Within r²SCAN, a cobalt interstitial defect in polar orthorhombic HfO<sub>2</sub> [Pca2<sub>1</sub>] (remark: a lower state may be missing) is found to have a number of unpaired electrons in the -3 charge state of 0.0.
Scandium-site potassium in monoclinic Al<sub>7</sub>ScN<sub>8</sub> [Cm] (ordered phase of the alloy) was studied in r²SCAN, where its number of unpaired electrons in the -1 charge state equals 1 and its number of unpaired electrons in the -2 charge state equals 0.0.